Formula	Space group	System	Functional	Remark	Result
LuScTe$_2$BrCl	#25	-	rVV10	-	computed band gap 0.49 eV
CdLa2VO6	R-3	-	DFT (PBEsol)	-	lowest q = 0 optical phonon frequency ν$_{opt}$ (minus sign if imaginary) 76.08 cm⁻¹
Zr$_3$TiPb$_2$O$_4$	#38	-	MACE-MPA-0 (machine-learned potential)	-	shear sound speed (polycrystalline) 1.978 km s⁻¹; Θ$_D$ (elastic) 263.3 K
CaF2-type cobalt disilicide	-	+1% biaxial strain in the (111) plane	r2SCAN meta-GGA	-	ρ$_{0λ}$ within the basal plane 9.425 10⁻¹⁶ Ω m²; bulk resistivity × MFP, c direction 9.344 10⁻¹⁶ Ω m²; E$_{strain}$ 2.910 meV per atom; mean in-plane stress (negative in compression) 3.691 GPa
BaMgAu$_2$	#166	-	SOGGA	-	electronic density of states near the Fermi level (within about 0.2 eV) 0.482 states/eV per atom; avg. Fermi velocity v$_F$ 6.004 10⁵ m/s
Ca$_3$CdO$_4$	#65	-	DFT-LDA	doubtful: it includes the strain energy of another functional's geometry	formation energy per atom -2.87 eV atom⁻¹
Au$_2$Bi$_2$O$_2$SSe	#99	on the lattice of Ag2Bi2O2SSe	r2SCAN+D3(BJ)	without LO-TO splitting	highest optical phonon frequency at Γ 419 cm⁻¹
Si3C2Ge	I-4m2	-	N12	-	formation energy per atom 0.16 eV atom⁻¹